* CaCu2Al (space group #166), neutral H at an interstitial site (H_i), 32-atom supercell: SOGGA density of states within about 0.4 eV of the Fermi energy 0.430 states/eV per atom
* Ra2CaWO6 (space group Fm-3m): DFT-PBEsol VRH Poisson's ratio 0.264, longitudinal wave velocity of the polycrystalline aggregate 5.002 km/s, speed of sound (shear waves, polycrystal) 2.834 km/s, Θ_D (elastic) 379.4 K
* HfZrS2Se2 (space group #10), Se-site Bi (Bi_Se) (next to 3 Zr), 1-in-8 replacement: r2SCAN+D3(BJ) calculated energy of the lowest unoccupied state relative to the highest occupied state 0.000 eV
* ZrWN (space group #129), neutral N self-interstitial (N_i), 24-atom supercell: hybrid DFT (HSE06) density of states within about 0.4 eV of the Fermi energy 0.500 states/eV per atom
* TiRu2Ge, slab cut parallel to the (110) plane, thickness ≈ 8 Å: DFT (r2SCAN) work function φ 4.33 eV
* strontium iodide (space group #61), (010) facet, 7.6 Å thick: DFT-PBEsol electron affinity (EA) 2.85 eV
* IrCoPtAl (space group #99): PBEsol+DMFT calculated electronic band gap 0.00 eV
* chromium diphosphide, slab cut parallel to the (100) plane, approx. thickness 7 Å, W instead of the outermost Cr: DFT (r2SCAN) work function φ 4.60 eV
* Pb3SnO6 (space group #148): hybrid DFT (HSE06) ΔE_f -1.08 eV/atom
* InAl3As3Sb (space group P3m1), (11-20) surface, 6.2 Å film: N12-SX calculated direct gap E_g,dir 1.345 eV
* Sr3Al3Ge2SbO14 (space group #150), Sr-site Ag (Ag_Sr), 1-in-6 replacement: optB88-vdW calculated widest band gap in the vicinity of the Fermi level 3.060 eV, calculated energy of the lowest unoccupied state relative to the highest occupied state 0.305 eV
* La2FeCoO6 (space group #148): HSEsol calculated electronic band gap 2.90 eV